Simulation summary

1. orthorhombic Cs2Zn3GeAs4 (#21): PET-OMat-S (machine-learned potential) shear modulus (Hill average) 15.50 GPa, Young's modulus (Hill average) 38.99 GPa, Poisson's ratio (Hill average) 0.258, longitudinal speed of sound in a polycrystal 3.049 km/s, transverse speed of sound in a polycrystal 1.742 km/s, elastic Debye temperature 191.8 K
2. PbAl2TiO6 (P4/mmm): DFT-PBE shear modulus (Hill average) 107.7 GPa, Young's modulus (Hill average) 270.4 GPa, elastic constant C11 314.1 GPa, elastic constant C12 152.9 GPa, elastic constant C13 103.8 GPa
3. trigonal SrAl2HfO6 (#164): MACE-MPA-0 (machine-learned potential) shear modulus (Hill average) 59.02 GPa, Young's modulus (Hill average) 156.5 GPa, elastic constant C11 182.4 GPa, elastic constant C12 109.1 GPa, elastic constant C13 128.4 GPa, elastic constant C33 302.1 GPa
4. monoclinic Sc5YN6 (#12): PET-OMat-S (machine-learned potential) shear modulus (Hill average) 141.5 GPa, Young's modulus (Hill average) 338.2 GPa, Poisson's ratio (Hill average) 0.195, longitudinal speed of sound in a polycrystal 9.050 km/s, transverse speed of sound in a polycrystal 5.571 km/s, elastic Debye temperature 797.8 K
5. rhombohedral Zr3PtS8 (#166): PET-MAD-S 1.6 (machine-learned potential) shear modulus (Hill average) 24.65 GPa, Young's modulus (Hill average) 61.81 GPa, elastic constant C11 86.80 GPa, elastic constant C12 25.57 GPa, elastic constant C13 18.49 GPa, elastic constant C33 78.87 GPa
6. InAlAsSb (Pmm2): DFT-PBEsol shear modulus (Hill average) 27.15 GPa, Young's modulus (Hill average) 69.82 GPa
7. Mg2CdZnS4 (P4/mmm): SevenNet-l3i5 (machine-learned potential) shear modulus (Hill average) 34.81 GPa, Young's modulus (Hill average) 90.47 GPa, elastic constant C11 113.7 GPa, elastic constant C12 56.83 GPa, elastic constant C13 55.36 GPa, elastic constant C33 114.5 GPa
8. monoclinic SnSSe (#8): rVV10 shear modulus (Hill average) 18.49 GPa, Young's modulus (Hill average) 47.20 GPa